DFT results

According to DFT-r2SCAN, Cu2 Dy1 Er1 O2 Se2 (space group P4mm) has an electron effective mass of 0.27 m0.

At the r²SCAN+rVV10 level, As2 Ba1 Te4 (space group Fdd2) shows an electron effective mass of 0.46 m0.

At the r²SCAN+rVV10 level, C7H6CuIN4 (space group C2) shows an electron effective mass of 9.30 m0.

According to r²SCAN+U, MgV2O4 (space group I41/a) has an electron effective mass of 12.00 m0.

According to r²SCAN+rVV10, Cl7 In1 Na2 Sn2 (space group Imm2) has an electron effective mass of 0.45 m0.

At the r²SCAN+rVV10 level, As2 F1 Sr3 (space group C2/c) shows an electron effective mass of 1.50 m0.

According to r²SCAN+rVV10, Hg1 Li1 Rb1 S2 (space group I-4m2) has an electron effective mass of 0.24 m0.

According to r²SCAN+U+rVV10, AgFe2Br6Cl2 (space group P-1) has an electron effective mass of 18.00 m0.

According to DFT-r2SCAN, F8 Hg2 K1 Tl1 (space group P2/m) has an electron effective mass of 0.61 m0.

According to DFT-r2SCAN, Al1 Ca3 N3 (space group Cmce) has an electron effective mass of 1.20 m0.

According to DFT-r2SCAN, Sm3SbO3 (space group C2/m) has an electron effective mass of 1.80 m0.

According to DFT-r2SCAN, Li5TcO6 (space group C2/m) has an electron effective mass of 1.80 m0.

At the r²SCAN+rVV10 level, Br6 In5 K1 (space group C2/m) shows an electron effective mass of 0.38 m0.

At the r²SCAN+rVV10 level, Mg3 Mn1 Se4 (space group P-43m) shows an electron effective mass of 0.45 m0.

At the r²SCAN+rVV10 level, K1 Se2 Tm1 (space group R-3m) shows an electron effective mass of 0.50 m0.

According to r²SCAN+U, As1 Cr2 O6 Tc1 (space group P1) has an electron effective mass of 2.00 m0.

At the DFT-r2SCAN level, Li8 O6 Pd1 (space group R-3) shows an electron effective mass of 4.00 m0.

According to r²SCAN+rVV10, As2 Ba1 Ca2 (space group P-3m1) has an electron effective mass of 0.60 m0.

According to r²SCAN+rVV10, C6H14MgN8O14 (space group P-1) has an electron effective mass of 5.20 m0.

At the r²SCAN+U level, Ag1 Cr1 F6 Mg1 (space group P-31c) shows an electron effective mass of 8.00 m0.

According to r²SCAN+rVV10, Br8 K6 Sn1 (space group R-3) has an electron effective mass of 2.20 m0.

At the DFT-r2SCAN level, Ca1 O8 Pu1 V2 (space group I-4m2) shows an electron effective mass of 16.00 m0.

According to r²SCAN+rVV10, Br5 Fr3 Rb2 (space group C2/m) has an electron effective mass of 0.36 m0.

According to DFT-r2SCAN, Bi2 Ge2 O7 (space group C2/m) has an electron effective mass of 0.53 m0.

According to r²SCAN+rVV10, HgSe (space group Pnma) has an electron effective mass of 0.15 m0. Experiment gives HgSe (zinc blende, F-43m) an electron mass of 0.03 m_e.

According to DFT-r2SCAN, CsY(BH4)4 (space group I41/a) has an electron effective mass of 2.10 m0.

At the DFT-r2SCAN level, Bi1 C2 Li1 O6 (space group R-3) shows an electron effective mass of 1.60 m0.

According to DFT-r2SCAN, Ag1 Cd2 Cu1 F8 (space group P-1) has an electron effective mass of 26.00 m0.

At the r²SCAN+rVV10 level, Ag2 Cs2 S4 Ti1 (space group P42/mcm) shows an electron effective mass of 1.00 m0.

At the r²SCAN+rVV10 level, Tl6SeI4 (space group P4/mnc) shows an electron effective mass of 0.24 m0.

At the r²SCAN+rVV10 level, Cl10 Cs4 O1 Ru2 (space group Pbca) shows an electron effective mass of 37.00 m0.

At the r²SCAN+rVV10 level, Br8 Mg1 Na3 Rb3 (space group R-3m) shows an electron effective mass of 0.39 m0.